Simulation summary

With harmonic transition-state theory on r2SCAN+rVV10//rev-vdW-DF2, we obtain for the reaction N2* → 2 N* on N/Ti-terminated TiN(100) (remark: the same calculation in rev-vdW-DF2 missed its lab check on barriers; a much lower path may exist) a log10 of the forward rate constant in s⁻¹ at 200 °C of -26.3, a log10 of the forward rate constant in s⁻¹ at 300 °C of -19.7, a log10 of the forward rate constant in s⁻¹ at 400 °C of -15.1, a log₁₀(k_−1/s⁻¹), reverse step, per site with θ = 1 for each reacting adsorbate, T = 300 °C of 3.3 and a log10 of the reaction probability per incident gas molecule at 300 °C of -30.3.
With DFT-HSE06, we obtain for a vacancy–silicon defect pair (VP–SiGa) in 3C-gallium monophosphide (lowest-energy structure taken separately for each charge) (remark: not checked against measurements) a lowest eigenvalue of the elastic dipole tensor in charge state 0 (positive for lattice expansion) of -18.4 eV, a P_2 (q = 0), elastic dipole tensor eigenvalue with P_1 ≤ P_2 ≤ P_3 (positive for expansion) of -7.9 eV and a largest principal value of the elastic dipole tensor in charge state 0 (positive for lattice expansion) of 1.8 eV.
Calculations on the reaction Hf(NEtMe)4 → C12H31HfN4* + H* (by C-H scission; Hf(NEtMe)4 = tetrakis(ethylmethylamido)hafnium) at a full inhibitor layer of acetic acid (bound by AcOH → C2H3O2* + ½ H2; 7.6 per nm²), less one molecule per cell, on bare Ru(0001) surface (1.57 nm² surface unit cell, gas-phase pressure of 10 Pa) with transition-state theory on optB88-vdW//r2SCAN+rVV10 (remark: not checked against measurements; with estimated vibrations) yield an Arrhenius activation energy at 250 °C, relative to the adsorbed state of 1.11 eV, a decadic logarithm of the rate coefficient in s⁻¹ for reaction out of the adsorbed state at 250 °C of -1.0, a log10 of the reverse rate constant in s⁻¹ at 250 °C of 12.0 and a log10 of the probability of reaction per gas-surface collision at 250 °C of -13.5.
With rev-vdW-DF2, we obtain for H* on Rh(111) with 3.0 pre-adsorbed CH2CHCH2* per nm² (simulation cell of 1.01 nm² in the surface plane) an adsorbate net charge from Bader charge analysis of -0.18 e, a Δφ on adsorption of 0.01 eV and an ω_max of the adsorbate (harmonic) of 1087 cm-1.
With B3LYP-D4/C-PCM with 12 explicit outer waters, we obtain for [Bi(NH3)2(H2O)6]³⁺ in aqueous solution (spin singlet, dodecahedral coordination) an average Bi–N(NH₃) bond distance of 2.453 angstrom, an average Bi–OH₂ bond length of 2.611 angstrom, a number of solute–H···OH₂ hydrogen bonds to the outer waters of 14 and a number of hydrogen bonds accepted from outer-sphere water molecules of 3.
Calculations on the Cl adatom on Al/Ni-terminated NiAl(110) at an initial O coverage of 10.7 nm⁻² (simulation cell of 0.94 nm² in the surface plane) with rev-vdW-DF2 (remark: the surface itself rearranges) yield a shortest adsorbate-to-substrate Cl–Ni bond distance of 2.40 angstrom and a shortest adsorbate-to-substrate Cl–Al bond distance of 2.55 angstrom.
With PBE0-D3(BJ)/SMD//B3LYP-D4, we obtain for the aqueous substitution reaction between H3PO4 and Ta(O)(OH)2(NHTa(O)(OH)2) yielding Ta(O)(OH)2(OP(O)(OH)2) and Ta(O)(OH)2(NH2) (purely implicit solvation in pure water, undissociated molecules at 1 M) (remark: checked against only a few measurements) a Gibbs free energy of reaction at 25 °C of -46.9 kJ mol⁻¹.
With ωB97X-D3(BJ), we obtain for gaseous YCl3 (name: yttrium trichloride) an Y–Cl distance (center to ligand) of 2.433 angstrom and a chlorine–yttrium–chlorine angle of 120 deg.
Calculations on the reaction [Cu(H2O)4]⁺ ⇌ [Cu(OH)(H2O)] + 2 H2O + H⁺ in aqueous solution with PBE0-D3(BJ)/SMD//B3LYP-D4 with no outer waters and a literature proton hydration energy (remark: the same calculation in ωB97M-V/SMD missed its lab check; the method's mean absolute error on like measurements is 4.1 log units) yield an acidity constant pK_a at 25 °C of 7.3.
Calculations on H⁻ production by DEA to gas-phase SnH3(NiPr2) with SnH2(NiPr2) as the neutral fragment with PBE0-D3(BJ)//ωB97X-D3(BJ) (remark: not checked against measurements) yield a 0 K thermochemical threshold energy of 2.25 eV.
With optB88-vdW//r2SCAN+rVV10, we obtain for the reaction Si-H* + MoCl5 → Si-Cl* + MoHCl4 at a full inhibitor layer of butylphosphonic acid (bound by BuPO3H2 + H* → PC4H10O3* + H2; 5.1 per nm²) on Si(100)-(2×1), with one H on each dimer atom (1.18 nm² cell) (remark: not checked against measurements; a surface atom is drawn up, over an unknown barrier; from a constrained structure, not a true saddle; other bonds change too) an E_TS − E(separated reactants) of 1.94 eV, an E_a from the adsorbed state of 2.75 eV and a transition-state destabilization by the inhibitor (positive if raised), inhibited minus uninhibited surface at their respective best sites of 2.12 eV.
With r2SCAN+rVV10, we obtain for a surface Ni atom (bonded to 4 Si, and to 2 C of the adsorbate; 0.2 Å above the adsorbate-free surface's top heavy atom) beside intact adsorbed hexafluoroacetylacetone (enol) on clean NiSi(010) (Pnma setting, b the shortest axis) (surface coverage 0.89 nm⁻²) (remark: the thin slab distorts; the surface is metastable, as it has a lower form) a distance from Ni to its nearest bonded Si neighbour of 2.29 angstrom, a longest Ni-Si bond distance of 2.37 angstrom, a minimum Ni–C bond distance to the adsorbed species of 2.01 angstrom and a Ni-C bond length to adsorbate (max) of 2.09 angstrom.
With optB88-vdW//rev-vdW-DF2, we obtain for atomic Al adsorbed on Al/Sc-terminated Al3Sc(111) precovered with 9.5 C per nm² (1.16 nm² cell) (remark: the same calculation in rev-vdW-DF2 missed its lab check on clean surfaces; the surface itself rearranges; the layer rearranges into a lower form than its reference; may include a further rebuilding of the surface) a ΔE_f (reference: Al(s)) of 0.07 eV and a ΔE_ads relative to the clean surface (positive = weaker adsorption) of 0.09 eV.
With DFT-r2SCAN, we obtain for cleavage on the (111) plane of NbC (Fm-3m) (cut between atomic planes 1.29 Å apart, with C outermost on one side and Nb on the other) a cleavage stress σ at an opening of 1.05 Å (unrelaxed) of 56.7 GPa, a cleavage stress σ at an opening of 1.4 Å (unrelaxed) of 40.4 GPa, a cleavage stress σ at an opening of 1.9 Å (unrelaxed) of 19.8 GPa, a cleavage stress σ at an opening of 2.6 Å (unrelaxed) of 6.41 GPa and a cleavage stress σ at an opening of 3.6 Å (unrelaxed) of 1.41 GPa.
Calculations on niobium trialuminide (I4/mmm) (stoichiometric composition, Strukturbericht D0_22) with r2SCAN + transition-state theory with r2SCAN vibrations (remark: this method missed its lab check on diffusion in compounds; leaves out a mechanism that could be faster; uses lower magnetic states in which it wasn't relaxed; a lower path may exist) yield an E_a of the formula-unit net-transport diffusivity (not tracer) at 300 °C, ⊥ c of 5.04 eV, a log10 of the mass-transport (not tracer) diffusion coefficient of whole formula units in cm²/s at 100 °C in the basal plane of -67.6, a log10 of the mass-transport (not tracer) diffusion coefficient of whole formula units in cm²/s at 300 °C in the basal plane of -43.9, a log10 of the mass-transport (not tracer) diffusion coefficient of whole formula units in cm²/s at 400 °C in the basal plane of -37.3, a D_0,⟂c(formula unit), net transport, not tracer of 2 cm²/s and an activation volume of the effective mass-transport diffusion coefficient of complete formula units, non-tracer, ⊥ c of 1.60 atomic volumes.
Calculations on hydroxylated wurtzite ZnO(10-10), with 3.0 terminal OH, 3.0 bridging OH and 3.0 H2O per nm² with PBEsol ΔSCF on r2SCAN+rVV10 geometries (remark: its calibration, in a metal, may not carry over) yield a Zn 2p3/2 core ionization energy at an interior site around 6 Å deep (from the vacuum level, calibrated to one experimental peak) of 1025.55 eV.
With B2GP-PLYP-D3(BJ)//ωB97X-D3(BJ), we obtain for electron-impact ion-pair formation from gas-phase IrO2Br2 giving IrOBr2⁺ and O⁻ (remark: not checked against measurements; spin-contaminated) a 0 K thermochemical threshold energy of 10.84 eV.
Calculations on the aqueous cleavage of the Ti-N bond of Ti(OOH)(OH)2-NHTi(OH)3 (a cluster model of titanium nitride in peroxide) by HF with H3O⁺ (reactants plus 3 explicit H2O, preformed etchant complex conc. 1 M, incoming group attaches to the metal first) with ωB97M-V/SMD//B3LYP-D4 (remark: this method missed its lab check; includes the metal's uptake of water; the metal may hold too few waters; forms with a further bridge, which can be much lower, were left out) yield a complexation free energy at 25 °C (reactant complex minus separated reactants) of -10.9 kJ mol⁻¹, a Gibbs free energy difference ΔG at 25 °C of transition state 1 (Ti-F formation accompanied by H transfer) with respect to the sum of the isolated reactants of -1.9 kJ mol⁻¹, an intermediate free energy referenced to the free reactants (bond not yet broken, entering group other than water bonded to the metal, 25 °C) of -57.2 kJ mol⁻¹ and a Gibbs free energy of the product complex relative to the separated reactants at 25 °C of -92.2 kJ mol⁻¹.
Calculations on an O atom (neighbours Ga at 1.83 Å (which has 3 O), Zn at 1.90 Å (4 O), Zn at 2.02 Å (5 O); 2.44 Å from the defect) at an O vacancy holding one H (charge -1; as H on metal; the missing O was bonded to 2 Ga and 1 Zn; nearest metals Ga at 1.8 Å, Zn at 1.9 Å, Ga at 2.7 Å, Ga at 3.1 Å and Ga at 3.4 Å) in amorphous multicomponent oxide with In, Ga and Zn cations in a mole ratio of 1:1:4 with HSE06 on r2SCAN geometries (remark: such values missed their lab check; a learned potential made the glass; it may ionize in a larger cell; metals trap two of the electrons, and in HSE06 such forms are almost never as stable as charge +1; the sign means little, as η is near 1) yield a ¹⁷O quadrupole coupling constant (C_Q) of 2.86 MHz and an asymmetry parameter η of the electric field gradient tensor of 0.94.
With r2SCAN ΔSCF on r2SCAN+rVV10 geometries, we obtain for an O atom (bonded to Ru) of intact adsorbed RuO4 on pristine W(110) (surface coverage 0.88 nm⁻²) (remark: not checked against measurements; partly dissociated, with a bond stretched by over 18%; at best metastable, as a reacted form is lower; a charge-transfer final state, so the main line may lie higher) a BE(O 1s) + Φ(adsorbate-free surface) − BE(O 1s, O bonded to Ru in RuO4 gas) of -4.40 eV and a final-state component ΔE_final of the O 1s shift from O bonded to Ru in RuO4 gas, after addition of the work function of the surface without adsorbate of -3.62 eV.
Calculations on gaseous Mo(PF3)5 (name: pentakis(trifluorophosphine)molybdenum) with ωB97X-D3(BJ) yield a min. Mo-P distance (centre to ligand) of 2.215 angstrom, a largest Mo–P separation between centre and ligand of 2.330 angstrom, a minimum P-Mo-P angle of 88 deg and a largest angle subtended at Mo by two P atoms of 179 deg.
Calculations on Ir on Si's site in α-quartz SiO2 (P3221) (charge +2, spin 1/2, about C2 symmetry) with DD-PBE0 on HSE06 geometries yield a N↑ − N↓ summed over all Ir atoms of 0.51 electrons, a N↑ − N↓ summed over all O atoms of 0.49 electrons and a N↑ − N↓ summed over all Si atoms of 0.00 electrons.
With DFT-r2SCAN, we obtain for an In atom (bonded to 6 O; to 5 O without the defect; 3.56 Å from the defect) at an O vacancy (charge +2; the missing O was bonded to 1 In and 2 Ga; nearest metals Ga at 2.0 Å, Ga at 2.1 Å, In at 2.2 Å, Ga at 3.2 Å and In at 3.2 Å) in amorphous In-Ga-O with In:Ga = 3:1 (remark: not checked against measurements; a learned potential made the glass; without the cell's charged background, about 0.2 eV higher per unit of positive charge; with the core hole its sign may differ) an initial-state ΔBE(In 1s) vs. the In mean in the defect-free film of -0.49 eV and an In 1s binding energy shift without final-state effects, relative to the same atom in the absence of the defect of -0.13 eV.
With harmonic transition-state theory on optB88-vdW//rev-vdW-DF2, we obtain for Al(CH3CH(CH2)CH3)2(Me-amd)* → Al(CH3CH(CH2)CH3)2* + Me-amd* on the Al/Co-terminated CoAl(110) surface (Me-amd: N,N'-dimethylacetamidinate) (remark: the same calculation in rev-vdW-DF2 missed its lab check on barriers) a log₁₀(k_−1/s⁻¹), reverse step, per site with θ = 1 for each reacting adsorbate, T = 300 °C of 7.8 and a log10 of the reaction probability per incident gas molecule at 300 °C of 0.0.